Formula & Symmetry & System & Theory & Remark & ²⁷Al isotropic hyperfine coupling constant [MHz] & ²⁷Al dipolar hyperfine coupling b (A∥ = a_iso + 2b) [MHz] \\
\hline
alpha-Al2O3 & R-3c & interstitial N, charge +1, spin 1, about C1 symmetry, nucleus: Al with 5 O at 1.78 to 2.00 Å and 1 N at 1.90 Å, 1.9 Å from the atom with the most spin & DD-PBE0 on HSE06 geometries & a lower, rearranged state exists; the ground state is unsure; the isotropic part lacks core polarization & 23.4 & 5.07 \\